Computed values

Compound, System, Method, Remark, IR intensity per cell summed over both in-plane directions [km/mol]
α-cristobalite SiO2(101) with 4.9 single silanols per nm², "band of the skeletal bend at N bonded to two C and Mo (mixed with the skeletal bend at Mo bonded to three N and O; torsion of CH3 bonded to N; one mode per cell) at the reacting site after the step O-H* + Mo(NMe2)4 → O-Mo(NMe2)3* + HNMe2, 1.6 nm² cell", GGA-PBEsol, "not checked against measurements; the product may have lower forms; less sure, as it couples to atoms that were held; rough, from few k-points", 20